DFT results

Task: estimate the HSE06+rVV10 on r²SCAN+rVV10 geometries result for one Sb atom on free-standing monolayer 1T-ZrS2 with one S vacancy in the upper face (remark: the same calculation in r2SCAN+rVV10 missed its lab check; may not be converged).
Answer: transition-state energy of through-layer migration, adatom on the pristine layer as reference 1.01 eV